First-principles data

hexagonal RbMgCl3 (rubidium magnesium chloride) (No. 194) was studied in r²SCAN+rVV10, where its cell volume per atom equals 26 Å³ per atom.
RaPdHg (P63/mmc) was studied in r2SCAN, where its enthalpy of formation equals -0.6 eV per atom.
Within r2SCAN, LuGaC (Cmcm) is found to have a density of 9.47 g/cm^3, an energy above the lowest-energy combination of other phases of 48 meV atom⁻¹, a cohesive energy of the solid of 5.40 eV per atom and a total DOS at the Fermi energy of 0.12 per eV per atom.
orthorhombic ThTaN3 (No. 74) was studied in r2SCAN, where its density equals 11.54 g/cm^3 and its cohesive energy of the solid equals 7.32 eV per atom.
Within r²SCAN+rVV10 with independent particles and HSE06's gap, at long wavelengths, tetragonal Bi3O2SCl3 (No. 99) (gap: HSE06, wavelength: 589, thickness: 500) is found to have a long-wavelength refractive index (IPA) of 2.84 and an IPA birefringence Δn(0) in the static limit of 0.730.
Within scattering in proportion to the density of states in PBEsol with spin-orbit coupling, cubic Li2TbTl (No. 225) (temperature: 300) is found to have a Seebeck coefficient α (no doping, 300 K, 1/τ ∝ DOS) of 9 μV K⁻¹.
tetragonal SrLaOs2N4 (No. 139) was studied in r2SCAN, where its magnetization M equals 0.0 μB/atom.
orthorhombic IrSbSe (No. 29) was studied in r2SCAN, where its conduction-band density of states effective mass equals 0.68 m_e, its lightest principal electron mass equals 0.67 m_e, its largest principal value of the conduction-band effective mass tensor equals 0.74 m_e, its energy separation to the next conduction band at the CBM equals 0.54 eV, its m*_DOS,h equals 1.74 m_e and its hole effective mass in the lightest direction equals 0.42 m_e.